Within optB88-vdW//rev-vdW-DF2, the decomposition of surface-bound CH2C(O)CCHCHC to surface-bound CHC(O)CCHCHC and hydrogen adatom on Pt(111) (remark: the same calculation in rev-vdW-DF2 missed its lab check) is found to have a forward barrier Ea,fwd, referenced to the adsorbed reactant of 0.67 eV.
Within HSE06, a complex of sodium at the zinc position and nitrogen at the oxygen position in B4 zinc(II) oxide (charge +2, spin 1, about C1 symmetry, nucleus: O with 4 Zn at 1.93 to 1.98 Å, 2.99 Å from the atom with the most spin) is found to have a p contribution to the site's PAW-sphere spin magnetisation of 0.011 electrons.
Within DD-RSH-CAM, zinc at the molybdenum position in alpha-molybdenum ditelluride (remark: this charge state isn't settled) is found to have a closest zinc–tellurium distance, charge state +1 of 2.70 Å, a zinc displacement from the lattice site in the +1 charge state of 1.00 Å, a closest zinc–tellurium distance, charge state 0 of 2.68 Å, a zinc displacement from the lattice site in the 0 charge state of 1.02 Å, a closest zinc–tellurium distance, charge state -1 of 2.73 Å and a zinc displacement from the lattice site in the -1 charge state of 0.32 Å.
the aqueous cleavage of the Si-N bond of Si(NHSiH3)2F-NHSiH3 (a cluster model of silicon nitride) by water (helped by HF) (3 further explicit waters, etchant at 1 mol/L, associative path) was studied in ωB97M-V/SMD//B3LYP-D4 (remark: this method missed its lab check; another of the molecules may react from a side branch more easily; ωB97M-V's Si-N barriers are far below those from measured etch rates), where its ΔE‡_elec(gas) contribution to ΔG‡ (25 °C) equals 8.4 kJ/mol, its contribution of implicit solvation to the free energy of activation at 25 °C equals -13.4 kJ/mol, its ΔZPE term of the free-energy barrier ΔG‡ at 25 °C equals 2.0 kJ/mol, its thermal enthalpy term ΔH‡_therm of the Gibbs energy of activation at 25 °C equals -4.0 kJ/mol and its entropic component of the activation free energy (−TΔS, 25 °C) equals 65.6 kJ/mol.
Interstitial O in rutile SnO2 in P42/mnm (net spin 1 μB at charge +1 and 0 μB at charge 0) was studied in DD-r²SCAN (remark: such values missed their lab check), where its emission linewidth at 0 K for electron capture by the +1 charge state equals 0.56 eV.
interstitially incorporated Ca in amorphous Ga2O3 (charge +2, mean over cells' lowest sites) was studied in r2SCAN (remark: this method missed its lab check; a learned potential made the glass), where its NN distance around Ca equals 2.23 Å.
Within harmonic transition-state theory on rev-vdW-DF2, dissociation of adsorbed Ru(acac)2(CO)2 into Ru(acac)(CO)2* and acac* on ruthenium(10-15) bearing an H precoverage of 8.9 nm⁻² (1.69 nm² cell, acac: acetylacetonate) (remark: this method missed its lab check on clean surfaces' barriers; the barrier may be too high, as the path starts above the reactants' lowest state; DFT didn't follow the whole path; may be too fast, as any rise to the separated fragments isn't counted) is found to have a log10 of the forward rate constant in s⁻¹ at 200 °C of 7.2, a log10 of the forward rate constant in s⁻¹ at 300 °C of 8.1 and a log10 of the forward rate constant in s⁻¹ at 400 °C of 8.8.
Within binary-encounter-Bethe (BEB) theory on G0W0 levels//ωB97X-D3(BJ), gaseous Cr(C2Me2)(CO)4 (name: (2-butyne)tetracarbonylchromium) (remark: not checked against measurements) is found to have a σ_ion (total, electron impact, 50 eV) of 24.0 Å², a σ_ion (total, electron impact, 70 eV) of 26.2 Å², a σ_ion (total, electron impact, 100 eV) of 26.3 Å², a σ_ion (total, electron impact, 200 eV) of 22.0 Å², a σ_ion (total, electron impact, 500 eV) of 13.5 Å² and a σ_ion (total, electron impact, 1000 eV) of 8.35 Å².